Simulation summary

An In atom (with a share of the trapped electrons; neighbours O at 2.17, 2.24, 2.25 and 2.26 Å; nearest metal In at 2.86 Å; 1.8 Å from the defect) at an O vacancy with one H 2.1 Å away (charge -1; as H on metal; the missing O was bonded to 3 In; the metals nearest to the vacant site are In at 1.7 Å, In at 1.8 Å, In at 2.2 Å, In at 3.6 Å and In at 3.9 Å) in indium zinc oxide (amorphous, 5 In per 1 Zn) was studied in LAK ΔSCF on r²SCAN geometries (remark: not checked against measurements; a learned potential made the glass; the structure isn't a minimum in HSE06; metals trap two of the electrons, and in HSE06 such forms are almost never as stable as charge +1; without the cell's charged background, about 0.2 eV higher per unit of positive charge), where its In 3d BE shift vs. mean In BE of the defect-free film equals 0.02 eV.